First-principles data

crystal & symmetry & functional & plasma energy in r2SCAN [eV] & resistivity at 300 K of a square wire 8 nm wide in r2SCAN [μΩ cm] & phonon-limited resistivity at 77 K by Ziman's formula in r2SCAN [μΩ cm] & Drude lifetime of the electrons at 300 K in r2SCAN [fs] & rise of the phonon-limited resistivity with temperature at 300 K in r2SCAN [% per K] & ratio of the highest to the lowest resistivity by direction in r2SCAN \\
\hline
Tb$_5$Te$_6$ & C2/m & DFT (r2SCAN) & 3.78 & 48.5 & 9.07 & 8.1 & 0.342 & 1.76 \\